First-principles data

an optimally tuned hybrid (PBE-based) gives Rb2Te3 [Pnma] an optimally tuned αSR of 36.0 % and a quadratic spread of the Wannier function used to tune the functional of 2.97 Å².
an optimally tuned hybrid (PBE-based) predicts that Bi3GaO6 [Cmc21] has an optimally tuned αSR of 19.1 % and a quadratic spread of the Wannier function used to tune the functional of 2.14 Å².
an optimally tuned hybrid (PBE-based) gives Ag2CdGeTe2S2 [C2] an optimally tuned αSR of 30.3 % and a quadratic spread of the Wannier function used to tune the functional of 3.16 Å².
an optimally tuned hybrid (PBE-based) predicts that Ag7CuB24O40 [P1] has an optimally tuned αSR of 37.4 % and a quadratic spread of the Wannier function used to tune the functional of 1.67 Å².
an optimally tuned hybrid (PBE-based) predicts that wolframite-type ScTaO4 has an optimally tuned αSR of 25.3 % and a quadratic spread of the Wannier function used to tune the functional of 1.07 Å².
an optimally tuned hybrid (PBE-based) predicts that BaCu2S2 [Pnma] has an optimally tuned αSR of 26.5 % and a quadratic spread of the Wannier function used to tune the functional of 0.68 Å².
an optimally tuned hybrid (PBE-based) predicts that YBO3 [Cmcm] has an optimally tuned αSR of 32.1 % and a quadratic spread of the Wannier function used to tune the functional of 1.20 Å².
an optimally tuned hybrid (PBE-based) predicts that BiAsO4 [I41/a] has an optimally tuned αSR of 24.8 % and a quadratic spread of the Wannier function used to tune the functional of 0.96 Å².
an optimally tuned hybrid (PBE-based) predicts that LiGaS2 [Pna21] has an optimally tuned αSR of 33.5 % and a quadratic spread of the Wannier function used to tune the functional of 1.91 Å².
an optimally tuned hybrid (PBE-based) gives Ag4SiO4 [P42/n] an optimally tuned αSR of 37.4 % and a quadratic spread of the Wannier function used to tune the functional of 0.92 Å².
an optimally tuned hybrid (PBE-based) gives ordered Mg0.75Zn0.25O [Pm-3m] an optimally tuned αSR of 34.5 % and a quadratic spread of the Wannier function used to tune the functional of 0.89 Å².
an optimally tuned hybrid (PBE-based) gives KGa(SO4)2 [C2/m] an optimally tuned αSR of 38.9 % and a quadratic spread of the Wannier function used to tune the functional of 3.06 Å².
an optimally tuned hybrid (PBE-based) gives Cd3BeTe4 [I-42m] an optimally tuned αSR of 34.5 % and a quadratic spread of the Wannier function used to tune the functional of 3.38 Å².
an optimally tuned hybrid (PBE-based) predicts that LuAlO3 [P63cm] has an optimally tuned αSR of 32.1 % and a quadratic spread of the Wannier function used to tune the functional of 0.94 Å².
an optimally tuned hybrid (PBE-based) gives α-As4S4 an optimally tuned αSR of 26.0 % and a quadratic spread of the Wannier function used to tune the functional of 2.11 Å².
an optimally tuned hybrid (PBE-based) gives SiSeS [P21/c] an optimally tuned αSR of 35.9 % and a quadratic spread of the Wannier function used to tune the functional of 2.25 Å².
an optimally tuned hybrid (PBE-based) predicts that PaSbO5 [C2/c] has an optimally tuned αSR of 25.5 % and a quadratic spread of the Wannier function used to tune the functional of 0.99 Å².
an optimally tuned hybrid (PBE-based) gives La3ScO6 [R-3] an optimally tuned αSR of 24.1 % and a quadratic spread of the Wannier function used to tune the functional of 1.44 Å².
an optimally tuned hybrid (PBE-based) gives alpha-quartz-type GaAsO4 [P3121] an optimally tuned αSR of 30.3 % and a quadratic spread of the Wannier function used to tune the functional of 1.74 Å².
an optimally tuned hybrid (PBE-based) predicts that LaZn2PN4 [I-42m] has an optimally tuned αSR of 20.0 % and a quadratic spread of the Wannier function used to tune the functional of 1.89 Å².
an optimally tuned hybrid (PBE-based) predicts that zircon-type YAsO4 has an optimally tuned αSR of 30.1 % and a quadratic spread of the Wannier function used to tune the functional of 1.79 Å².
an optimally tuned hybrid (PBE-based) predicts that BaSi4O9 [P321] has an optimally tuned αSR of 35.2 % and a quadratic spread of the Wannier function used to tune the functional of 0.85 Å².
an optimally tuned hybrid (PBE-based) predicts that LaGeS3 [P21/c] has an optimally tuned αSR of 28.0 % and a quadratic spread of the Wannier function used to tune the functional of 2.26 Å².
an optimally tuned hybrid (PBE-based) predicts that Cu2InBS4 [I-4] has an optimally tuned αSR of 24.5 % and a quadratic spread of the Wannier function used to tune the functional of 4.33 Å².
an optimally tuned hybrid (PBE-based) gives sulvanite-type Cu3VTe4 [P-43m] an optimally tuned αSR of 13.6 % and a quadratic spread of the Wannier function used to tune the functional of 3.31 Å².
an optimally tuned hybrid (PBE-based) gives AgCu2PS4 [Pmn21] an optimally tuned αSR of 26.3 % and a quadratic spread of the Wannier function used to tune the functional of 1.01 Å².